Q: What does Stillinger-Weber (force field) give for ordered ZnS0.5Se0.25Te0.25 (R3m)?
A: The elastic stiffness c44 is 28.62 GPa, the Hill-averaged Poisson ratio is 0.336, the longitudinal acoustic velocity (polycrystalline average) is 5.509 km/s, the isotropic aggregate VS is 2.736 km/s and the Debye temperature from elastic constants is 321.9 K.

Q: What does PET-OMat-S (machine-learned potential) give for BaSiSrZn (R3m)?
A: The elastic stiffness c44 is 1.52 GPa and the Hill-averaged Poisson ratio is 0.343.

Q: What does MACE-MPA-0 (machine-learned potential) give for AgSe2Tl (R-3m)?
A: The elastic stiffness c44 is 23.31 GPa, the Hill-averaged Poisson ratio is 0.341, the longitudinal acoustic velocity (polycrystalline average) is 3.146 km/s, the isotropic aggregate VS is 1.544 km/s and the Debye temperature from elastic constants is 179.4 K.

Task: estimate the MACE-MPA-0 (machine-learned potential) result for B2Sc4SeSn (P-6m2).
Answer: elastic stiffness c44 49.52 GPa, Hill-averaged Poisson ratio 0.283, longitudinal acoustic velocity (polycrystalline average) 5.264 km/s, isotropic aggregate VS 2.897 km/s and Debye temperature from elastic constants 360.0 K

Q: What does MACE-MPA-0 (machine-learned potential) give for Ge2LaTa2 (I4/mmm)?
A: The elastic stiffness c44 is 81.87 GPa and the Hill-averaged Poisson ratio is 0.331.

Task: estimate the PBEsol result for AlCuGaRu (F-43m).
Answer: elastic stiffness c44 97.33 GPa, orientationally averaged unscreened plasma frequency 6.443 eV, ⟨ρλ⟩ (orientational average) 8.765 10⁻¹⁶ Ω m² and Hill-averaged Poisson ratio 0.401

Task: estimate the EAM (force field) result for CoNi3 (R-3m).
Answer: elastic stiffness c44 69.10 GPa, Hill-averaged Poisson ratio 0.306, longitudinal acoustic velocity (polycrystalline average) 5.671 km/s, isotropic aggregate VS 2.997 km/s and Debye temperature from elastic constants 449.0 K

Task: estimate the SevenNet-0 (machine-learned potential) result for BaGa2MgZn (I-4m2).
Answer: elastic stiffness c44 12.93 GPa, Hill-averaged Poisson ratio 0.365, longitudinal acoustic velocity (polycrystalline average) 3.149 km/s, isotropic aggregate VS 1.451 km/s and Debye temperature from elastic constants 167.9 K